Ni5Si2Te8 in R-3m | r2SCAN+rVV10 | centre of the filled Ni d states -2.82 eV
RbMnO2 in #11 | r2SCAN+U+rVV10 | volume 15 Å³ per atom
Cs2PoF6 in Fm-3m | r2SCAN+rVV10 | density 5.00 g/cm³ | cohesive energy 3.75 eV/atom
ZrTiBr4 in Pmn21 | r2SCAN+D3 | net magnetic moment 0.0 μB per atom
RbGaF4 in P4/mbm | HSEsol | formation energy -2.9 eV per atom
lithium tetrafluoroaurate in #12 | r²SCAN | net magnetic moment 0.0 μB per atom
CsBa2CaF7 in #127 | r²SCAN | density 4.80 g/cm³ | energy above competing phases 110 meV/atom | cohesive energy 5.05 eV/atom
Cs4NiO5 in #2 | r2SCAN+U | volume 25 Å³ per atom
KMgI3 in #176 | r2SCAN+rVV10 | density 3.85 g/cm³ | energy above competing phases 43 meV/atom | cohesive energy 2.79 eV/atom
Ba2FeSbO6 in #225 | r²SCAN | formation energy -2.4 eV per atom
Y2OsC2 in #62 | r²SCAN | density 8.04 g/cm³ | energy above competing phases -38 meV/atom | cohesive energy 6.81 eV/atom | states at Fermi level 0.49 per eV per atom
Cs2PdPb5 in #63 | r2SCAN+rVV10 | computed band gap 0.0 eV